Calculated properties

We ran optB86b-vdW on ScLiN2I2 (space group P2_1/c) and found that its density of states within about 0.4 eV of the Fermi level is 0.338 states/eV per atom.

We ran PBE on NiAs-type molybdenum mononitride (+2.25% uniaxial strain along [0001], other dimensions held) (remark: doubtful) and found that its energy relative to the unstrained cell is 11.25 meV/atom.